compound & space group & case & method & remark & surface formation energy [J m-2] \\
\hline
FeB-type titanium monosilicide(001) & - & t_film = 9.9 Å & PET-OMat-S (machine-learned potential) & - & 2.31 \\
sodium lutetium sulfide(112̄0) & R3̄m & t_film = 7.6 Å & DFT (LDA) & - & 1.00 \\
rock-salt lead selenide(110) & - & t_film = 8.7 Å & DFT-PBEsol & doubtful: it includes the strain energy of another functional's geometry & 0.35 \\
HfTaSi(110) & Fmmm & t_film = 8.9 Å & WC & doubtful: it includes the strain energy of another functional's geometry & 2.68 \\
ordered W₀.₅Mo₀.₅Ge₀.₅Si₁.₅(010) & Amm2 & t_film = 6.9 Å & SevenNet-0 (machine-learned potential) & - & 1.09 \\
Cd3Zn2S5 & Cm & (010) surface, 4.0 Å film & r2SCAN+D3(BJ) & doubtful: it includes the strain energy of another functional's geometry & 0.50 \\
ordered NbAs₀.₅P₀.₅(010) & Imm2 & t_film = 3.4 Å & DFT-PBE & - & 1.79 \\
Ta₂NbC₃(101̄0) & P3̄m1 & t_film = 8.1 Å & PET-OMAD-S (machine-learned potential) & - & 3.64 \\
Hf₂V₂CN₃(010) & C2/m & t_film = 7.7 Å & PET-MAD-S 1.6 (machine-learned potential) & - & 2.88 \\
La2Sb & I4/mmm & (100) surface, 4.6 Å film & DFT-PBE & doubtful: it includes the strain energy of another functional's geometry & 0.87 \\
potassium yttrium tetrafluoride(112̄0) & R3̄m & t_film = 10.1 Å & DFT-PBE & - & 0.38 \\
PtPdF₈(100) & C2 & t_film = 6.7 Å & DFT-PBE & - & 0.36 \\